Simulation summary

1. Rh2PdSb [I4/mmm, no. 139], neutral vacancy on the antimony sublattice (V_Sb), supercell of 32 atoms: AM05 average DOS within approximately ±0.4 eV of the Fermi level 1.125 states/eV per atom
2. Ti2NbSn [P42/mmc], Hf substituting for Nb, 1 in 8: GGA-PBEsol average DOS within approximately ±0.4 eV of the Fermi level 1.383 states/eV per atom
3. Ta2WSe2Te4 [P3m1, no. 156]: HSE06 hybrid DFT average DOS within approximately ±0.4 eV of the Fermi level 0.447 states/eV per atom
4. La2IrNi4Sb3 [P-4m2, no. 115], neutral vacancy on the lanthanum sublattice (V_La), supercell of 30 atoms: GGA-PBEsol average DOS within approximately ±0.4 eV of the Fermi level 0.934 states/eV per atom
5. MgCdZnTe3 [Cm]: GGA-PBEsol mean atomic volume 31.7 A^3/atom
6. NaLiCa2In2F12 [P3, no. 143]: GGA-PBEsol electron effective mass m* 0.57 m_0
7. TiV2, (10-10)-oriented slab, approx. thickness 13 Å, Ta instead of the outermost V: SOGGA electron work function 4.00 eV
8. Mn2Ge, (10-10) film, about 14 Å thick, with Fe for the outermost Mn: HSEsol net magnetization 2.23 μB per atom
9. UO2F2, 2D sheet: HSE06 hybrid DFT calculated bandgap 5.20 eV
10. Ti2TaNbMo12 [I4/mmm, no. 139]: GGA-PBEsol average DOS within approximately ±0.4 eV of the Fermi level 0.630 states/eV per atom, excess enthalpy over a mechanical mixture of P4/mmm TiNbMo6 and P4/mmm TiTaMo6 -0.153 meV per atom
11. V5Al3(100) surface [I-4m2, no. 119], 7.4 Å thick: HSE06 hybrid DFT electron work function 4.49 eV
12. HfMoO4(110) surface [I4_1/amd, no. 141], 5.3 Å thick: HSE06 hybrid DFT ionisation energy 5.00 eV
13. LaLuO3(11-20) surface [P6_3/mmc, no. 194], 3.8 Å thick: GGA-PBEsol γ_surf 1.02 J m-2
14. Sc2RuIr(110) surface [Fm-3m, no. 225], 4.5 Å thick: DFT-LDA (remark: doubtful: it includes the strain energy of another functional's geometry) γ_surf 2.19 J m-2
15. NaBaSrO6At [F-43m, no. 216]: HSE06 hybrid DFT incompressibility 81 GPa
16. HoH2O2Cl(010) surface [P2_1/m, no. 11], 3.6 Å thick: PBEsol+SOC γ_surf 0.32 J m-2
17. ZrAuAl2 [P4/mmm, no. 123], substitutional lithium impurity at the gold site (Li_Au), substituted fraction x = 1/8: r2SCAN meta-GGA energy of substitution 1.04 eV
18. ZrTa3Ir4Si4 [Pm, no. 6], substitutional manganese impurity at the tantalum site (Mn_Ta) (next to 6 Ir, 5 Si and 4 Ta), substituted fraction x = 1/6: MACE-MPA-0 (machine-learned potential) energy of substitution 0.89 eV
19. Ba2MgTeO6 [Fm-3m, no. 225], substitutional vanadium impurity at the tellurium site, substituted fraction x = 1/4: r2SCAN meta-GGA unit-cell parameter a 8.110 angstrom, mean dopant-site bond length (CN = 6) 1.899 angstrom, volume change per atom -1.024 %
20. Pd2Ni, (001) film, about 12 Å thick ({110} on the underlying cubic axes), with Cu for the outermost Pd: r2SCAN meta-GGA net magnetization 0.38 μB per atom
21. Y2IrSi [Amm2], (010) surface, 8.3 Å film: HSE06 hybrid DFT calculated bandgap 0.00 eV
22. Cd2Hg3Zn2Te7 [P1, no. 1], substitutional aluminum impurity at the mercury site (Al_Hg) (site 3 of 3), substituted fraction x = 1/6: HSE06 hybrid DFT calculated maximum gap around the Fermi energy 0.865 eV, calculated occupied-unoccupied gap 0.000 eV
23. YPt2Cu2(100) surface [I4/mmm, no. 139], 7.5 Å thick: r2SCAN meta-GGA electron work function 3.96 eV
24. In2Po5, sheet: r2SCAN+D3(BJ) ionisation energy 4.79 eV
25. Rb2Te5(110) surface [C2/m, no. 12], 20.2 Å thick: rMS-RPBEl (remark: doubtful: it includes the strain energy of another functional's geometry) γ_surf 0.05 J m-2
26. BaPdZn2(11-20) surface [R3m, no. 160], 6.6 Å thick: rev-vdW-DF2 electron work function 3.09 eV
27. BaCaCuBiO5 [P4mm, no. 99], substitutional lanthanum impurity at the calcium site (La_Ca), substituted fraction x = 1/4: GGA-PBEsol average DOS within approximately ±0.4 eV of the Fermi level 0.286 states/eV per atom, net spin magnetization integrated over the cell 0.000 μ_B, largest local spin magnetic moment μ_spin 0.000 μ_B
28. Z-phase NbCrN, neutral vacancy on the niobium sublattice (V_Nb), supercell of 24 atoms: BLYP average DOS within approximately ±0.4 eV of the Fermi level 0.460 states/eV per atom
29. BeTe [F-43m, no. 216], substitutional chlorine impurity at the tellurium site (Cl_Te), substituted fraction x = 1/27: HSE06 hybrid DFT (remark: doubtful: it includes the strain energy of another functional's geometry) energy of substitution 1.72 eV
30. RhPd2 [I4/mmm], Ir substituting for Rh, 1 in 9: GGA-PBEsol energy of substitution 0.12 eV
31. Co11NiZn4C2 [I4mm, no. 107]: SevenNet-0 (machine-learned potential) formation enthalpy -0.03 eV atom⁻¹
32. Zr2TiVS8 [P-3m1], Cl substituting for S (site 1 of 4), 1 in 24: r2SCAN+D3(BJ) (remark: doubtful: the cells may differ in a second way, such as a distortion that only some of them made, so their differences needn't come from the stated change) unit-cell parameter a 3.533 angstrom, volume change per atom 1.096 %